Computed values

crystal; case; functional; remark; shortest bond from adsorbate H to surface Ir [Å]; H-H bond length within the adsorbate [Å]
H₂ adsorbed on Cl-precovered Ir(111) with 7.8 Cl atoms per nm²; slab area 1.03 × 10⁻¹⁴ cm² per cell; rev-vdW-DF2; the search may have missed a lower arrangement of the layer; 1.72; 0.93